First-principles data

NiCoHf2Si2 (R3m), Va_Co^0, 24-site supercell; HSE06; density of states within about 0.4 eV of the Fermi level: 0.178 states/eV per atom; spin polarisation near the Fermi level: -40.18 %; net spin moment of the cell: 2.819 μB; largest spin moment on one atom: 1.115 μB
SnLaMg (P6_3/mmc), Va_Mg^0, 36-site supercell; r²SCAN; density of states within about 0.4 eV of the Fermi level: 0.368 states/eV per atom
Ni3IrHf2Si4 (P-4m2), Co_Ni (8-fold site), 1 out of 12; r2SCAN+rVV10; density of states within about 0.4 eV of the Fermi level: 0.294 states/eV per atom
Mg2Sc2Ag3 (R-3m), Hf substituting for Sc, 1 in 8; r2SCAN+SOC; density of states within about 0.4 eV of the Fermi level: 0.567 states/eV per atom
Co3Ag2Cu3 (Cm), neutral Co-on-Ag antisite (site 2 of 2), 24-atom cell; LDA; density of states within about 0.4 eV of the Fermi level: 1.058 states/eV per atom; spin polarisation near the Fermi level: -65.92 %; net spin moment of the cell: 16.01 μB; largest spin moment on one atom: 1.596 μB
Al4Ag6Y (P-6m2), Zn_Ag (4-fold site), 1 out of 18; r2SCAN+SOC; density of states within about 0.4 eV of the Fermi level: 0.291 states/eV per atom
Al6Ni4CoRh (Pmm2), Va_Ni^0 (site 4 of 4), 24-site supercell; HSEsol; density of states within about 0.4 eV of the Fermi level: 0.247 states/eV per atom; spin polarisation near the Fermi level: 7.38 %; largest spin moment on one atom: 1.388 μB
fcc elemental iron, Co_Fe, 6.25% Co substitution; HISS (remark: doubtful: the run may have ended in a false, metastable or unconverged electronic or spin state); density of states within about 0.4 eV of the Fermi level: 0.476 states/eV per atom; spin polarisation near the Fermi level: -51.77 %; net spin moment of the cell: 48.54 μB; largest spin moment on one atom: 3.252 μB
NbZr3HfN5 (R3m), Va_Zr^0 (site 1 of 3), 30-site supercell; HSE06; density of states within about 0.4 eV of the Fermi level: 0.269 states/eV per atom
D011 nickel trialuminide, Fe_Al (3-fold site), 1 out of 24; PBEsol; density of states within about 0.4 eV of the Fermi level: 0.368 states/eV per atom; spin polarisation near the Fermi level: -9.81 %; net spin moment of the cell: 1.589 μB; largest spin moment on one atom: 1.696 μB
B2 RuV, Ge_V, 25% Ge substitution; r2SCAN+rVV10 (remark: doubtful: the cells may be in different spin or electronic states, so their differences needn't come from the stated change); density of states within about 0.4 eV of the Fermi level: 0.872 states/eV per atom
Co4ZrHf2Si4 (Immm), H_i^0, 33-site supercell; PBEsol; density of states within about 0.4 eV of the Fermi level: 0.628 states/eV per atom